a-Al₂O₃/a-SiO₂ interface with a nearby oxygen vacancy, 1.2 Å into the amorphous Al2O3 from interface 1, total charge 0, reaction: the O vacancy + H2 → 2 H on its cations by HISS + transition-state theory with a kT/h prefactor (remark: one path at one site in one model; not checked against measurements) -> log10 of the zero-point-corrected forward rate per second (at 125 °C) 9.9, log10 of the zero-point-corrected forward rate per second (at 400 °C) 11.4, log10 of the zero-point-corrected reverse rate per second (at 125 °C) -22.7, log10 of the zero-point-corrected reverse rate per second (at 400 °C) -7.9
gas-phase reaction BHCl2 → BCl + HCl by RPBE//PBE0-D3(BJ) (remark: not checked against measurements) -> reaction enthalpy at 298 K 332.6 kJ/mol
amorphous In-Ga-Zn-O (In:Ga:Zn = 1:2:1), interstitial H (charge 0; as H on metal; nearest metals Ga at 1.7 Å, Ga at 2.7 Å, In at 2.9 Å, Ga at 3.0 Å and Ga at 3.1 Å) by LAK on r2SCAN geometries (remark: not checked against measurements; a learned potential made the glass; this form is never the stable one in HSE06) -> standard deviation of the whole ESR pattern from In, Ga and H hyperfine splittings 21.1 mT, standard deviation of the whole ESR pattern from In, Ga and H hyperfine splittings (without the nucleus that adds most) 12.8 mT, participation ratio of the spin (as a share of a cell of about 170 atoms) 0.030
Ca₂Pd₂Ge (space group Fdd2), r2SCAN structure, axes c < a < b by r2SCAN meta-GGA -> mean Fermi velocity 3.88 ×10⁵ m/s
bulk FeCl2 (space group C2/m), etch reaction FeCl2(s) + Hacac(g) → FeCl(acac)(g) + HCl(g) by HSE06-D3(BJ)//r2SCAN+rVV10 (remark: only r2SCAN+rVV10 has a lab check's verdict) -> overall reaction energy per atom removed 1.97 eV
bare (110)-oriented tungsten surface, surface W atom (bonded to 10 W, and to O of the adsorbate; 0.1 Å above the adsorbate-free surface's top heavy atom; one of 2 alike) beside reacted Si(OEt)4 (split into C6H15O3Si (on W) and C2H5O (on W)), coverage 0.88 per nm² by PBEsol ΔSCF on r2SCAN+rVV10 geometries (remark: its lab check passed, but had no case like this; other products may be lower) -> core-level W 4f7/2 binding energy (from the Fermi level, calibrated to one measured line) 31.35 eV, core-level W 4f7/2 binding-energy shift (relative to the substrate's own line) -0.04 eV
β-Si3N4(0001) with 6.0 NH2 and 6.0 NH per nm², reaction N-H* + GaMe3 → N-GaMe2* + CH4 (first ligand exchange), 1.50 nm² cell by transition-state theory on ωB97M-V//r2SCAN+rVV10 (remark: r2SCAN+rVV10 missed its lab check on barriers) -> log10 of the rate of crossing the barrier in s⁻¹ (from the gas at 1 Torr, per free site, 100 °C) -7.4, log10 of the rate of crossing the barrier in s⁻¹ (from the gas at 1 Torr, per free site, 200 °C) -6.1, log10 of the rate of crossing the barrier in s⁻¹ (from the gas at 1 Torr, per free site, 300 °C) -5.1, log10 of the rate of crossing the barrier in s⁻¹ (from the gas at 1 Torr, per free site, 400 °C) -4.5, log10 of the rate constant of crossing the barrier in s⁻¹ (from the adsorbed state, 100 °C) -7.0, log10 of the rate constant of crossing the barrier in s⁻¹ (from the adsorbed state, 200 °C) -2.8
alpha-GeTe (space group R3m), Ti at an interstitial site by r2SCAN+rVV10 with HSE06 band edges (remark: a lower state may be missing; a charge may not be stable; a further charge may be stable; this method missed its lab check) -> highest stable charge 4 e
aqueous cleavage of the Hf-O bond of Hf(OH)3-OZr(OH)3 (a cluster model of doped or mixed HfO2) by H3PO4, 3 further explicit waters, etchant at 1 mol/L, a path on which the metal first binds the new group by ωB97M-V/SMD//B3LYP-D4 (remark: this method missed its lab check; rough, as its top isn't a saddle; B3LYP-D4 and ωB97M-V disagree, so the saddle may be misplaced; the metal has fewer neighbors than in many solids, so may react far more easily than its film; the metal may hold too few waters; ωB97M-V's barriers on metals are below measured ones; forms with a further bridge, which can be much lower, were left out) -> gas-phase electronic part of the Gibbs energy barrier at 25 °C 36.4 kJ/mol, continuum solvation part of the Gibbs energy barrier at 25 °C 48.6 kJ/mol, zero-point part of the Gibbs energy barrier at 25 °C 2.7 kJ/mol, thermal enthalpy part of the Gibbs energy barrier at 25 °C -4.1 kJ/mol, entropic (-TΔS) part of the Gibbs energy barrier at 25 °C 7.0 kJ/mol
OH-terminated m-HfO₂(1̄11) (terminal OH: 2.3 nm⁻², bridging OH: 2.3 nm⁻²), C atom (bonded to 3 H and C) of intact adsorbed BuSH, coverage 0.76 per nm² by r2SCAN ΔSCF on r2SCAN+rVV10 geometries (remark: its lab check passed, but had no case like this) -> core-level C 1s binding energy (from the vacuum level of the adsorbate-free surface, calibrated to one measured line) 289.61 eV
hydroxylated MgO(111), with 13.1 bridging OH per nm², Hf atom (in C6H18HfN3; bonded to 3 N, and to 3 O of the surface) of the adsorbed product of the step O-H* + Hf(NMe2)4 → O-Hf(NMe2)3* + HNMe2, coverage 1.09 per nm² by PBEsol ΔSCF on r2SCAN+rVV10 geometries (remark: not checked against measurements; the product may have lower forms; less sure for a transition metal in a compound) -> core-level Hf 4f7/2 binding-energy shift (relative to Hf bonded to 4 N in gaseous Hf(NMe2)4) -2.10 eV
dimerized Si(100) (2×1) fully covered by OH/H pairs, one per dimer, with the OH groups in line along one side of the row, S atom (in F4S, which has no bond to the surface; bonded to 4 F) of reacted SF6 (split into F4S (with no bond to the surface) and 2 × F (on Si)), coverage 0.85 per nm² by HSE06 ΔSCF on r2SCAN+rVV10 geometries (remark: its lab check passed, but had no case like this; other products may be lower; less sure, as electrons probably drifted into a level that the hole pulls down; a charge-transfer final state, so the main line may lie higher) -> core-level S 2p3/2 binding energy (from the vacuum level of the adsorbate-free surface, calibrated to one measured line) 174.32 eV
InP (space group F4̄3m), Frank partial at the edge of a vacancy-type faulted loop, Burgers vector 1/3⟨111⟩, line along ⟨110⟩, fault plane (111), lowest core structure found, dipole array with cores 18 Å apart by HSE06 on r2SCAN geometries (remark: not checked against measurements; a split core, whose energy depends on the cell) -> line energy (core, elastic and stacking fault parts, mean of the In and P cores) 0.789 eV/Å
Al(CH₃)₃F/Mo(111) by rev-vdW-DF2 (remark: some starts fell apart, so it may be short-lived) -> net Bader charge on the adsorbate -0.72 e, work function change on adsorption (one adsorbate per 1.2 nm²) 0.07 eV, highest harmonic wavenumber of the adsorbate 3008 cm-1
the reaction AlCl* + H* → Al* + HCl* on Ni(111) by r2SCAN+rVV10//rev-vdW-DF2 (remark: this method puts whole depositions too far uphill) -> reaction energy (each species adsorbed separately) 2.43 eV
O vacancy with added H near the amorphous Al₂O₃/amorphous InGaZn₄O₇ interface, 1.9 Å into the amorphous Al2O3 from interface 1 by r2SCAN meta-GGA (remark: one site in one model; the passivant doesn't stay bonded at the defect; this method missed its lab check) -> O-H bond length (charge state +3) 0.993 Å, harmonic O-H stretch wavenumber (charge state +3) 3159 cm-1, anharmonic O-H stretch wavenumber (charge state +3) 2799 cm-1, harmonic O-D stretch wavenumber (charge state +3) 2300 cm-1, anharmonic O-D stretch wavenumber (charge state +3) 2113 cm-1
the reaction Ru(CH2CHCHCH2)(PhEt)* → Ru(cyclo[C(CHCH3)CHCHCHCHCH])(CH2CHCHCH2)* + H* on Ru(0001) precovered with 3.8 NH per nm², 1.59 nm² cell, PhEt: ethylbenzene by harmonic transition-state theory on optB88-vdW//rev-vdW-DF2 (remark: the same calculation in rev-vdW-DF2 missed its lab check on clean surfaces' barriers; may be too fast, as any rise to the separated fragments isn't counted) -> log10 of the forward rate constant in s⁻¹ (200 °C) 12.0, log10 of the forward rate constant in s⁻¹ (300 °C) 12.1, log10 of the forward rate constant in s⁻¹ (400 °C) 12.2, log10 of the reaction probability per collision from the gas (300 °C, if the layer doesn't block it) 0.0
amorphous SiO2 with 4.1 OH per nm², bis(cyclopentadienyl)dimethylhafnium adsorbed on a full inhibitor layer of trimethoxy(propyl)silane (bound by Si(nPr)(OMe)3 + H* → SiC5H13O2* + CH4O; 2.8 per nm²), less one molecule per cell,, 1.45 nm² cell, gas at 10 Pa by transition-state theory on HSE06-D3(BJ)//r2SCAN+rVV10 (remark: not checked against measurements; one patch of a glass that a learned potential made; the slab has a lower form; with estimated vibrations) -> log10 of the equilibrium fractional coverage by the intact molecule, ignoring reactions (250 °C) -6.7
centrosymmetric orthorhombic (Pbcn) HfO₂ with Pb dopants on 6.25% of the metal sites and dopant-compensating vacancies on 3.12% of the O sites, stress-free, one quasi-random Hf30Pb2O62 cell by DFT (PBEsol) (remark: not checked against measurements) -> shortest edge of the pseudocubic cell 4.951 Å, middle edge of the pseudocubic cell 5.200 Å, longest edge of the pseudocubic cell 5.651 Å
Pca2_1 Hf₀.₅Zr₀.₅O₂(001) ferroelectric capacitor with Co-terminated CoSi₂(001) electrodes under short-circuit boundary conditions, 8 cation planes thick, ordered alloy, fluorite-type CoSi2 strained to fit the film, abrupt single-domain model, polarization counted from cubic fluorite, polarized from bottom to top, with one O moved from the film's outermost layer into the electrode at the top interface, one per 53 Å², neutral cell by PBEsol with a finer k-mesh on r2SCAN+rVV10 geometries (remark: not checked against measurements; the electrode is strained by up to 5.1%; an unfinished lab check has two electrodes in the wrong order) -> energy to move that O into the electrode 3.31 eV
gaseous Y(OMe)2, name: dimethoxoyttrium by binary-encounter-Bethe (BEB) theory on Hartree-Fock orbitals with an ωB97M-V threshold (remark: not checked against measurements; Hartree-Fock's electronic state may differ from DFT's) -> peak total electron-impact ionization cross section 13.6 Å², electron energy at the peak of the ionization cross section 74 eV
gas-phase cleavage of the parent ion TaF₃Cl₂⁺ into the fragment ion TaF₂Cl₂⁺ and atomic F by ωB97M-V//ωB97X-D3(BJ) (remark: not checked against measurements) -> dissociation energy at 0 K 2.15 eV
α-Al2O3 (space group R-3c), Sn on Al's site, charge 0, spin 1/2, about C3 symmetry, nucleus: O with 4 Al at 1.82 to 2.00 Å, 4.21 Å from the atom with the most spin, mean of 3 alike by HSE06 hybrid DFT (remark: this charge is never the stable one) -> isotropic ¹⁷O hyperfine coupling a -7.25 MHz, axial ¹⁷O hyperfine coupling b (A∥ = a + 2b) -0.91 MHz, net spin on the atom (in its Voronoi cell) 0.006 electrons, net s spin on the atom (in its PAW sphere) 0.001 electrons, net p spin on the atom (in its PAW sphere) 0.004 electrons
LaOs₂ (space group P6₃/mmc), r2SCAN structure by r2SCAN + Boltzmann transport with a constant mean free path (remark: this method missed its lab check; the bands' parts of the mean Hall coefficient nearly cancel, so unequal scattering could change even its sign) -> apparent carrier density from the size of the mean Hall coefficient at 295 K 16.0 ×10²² cm⁻³, Hall mobility at 295 K per nm of mean free path 0.320 cm²/(V s)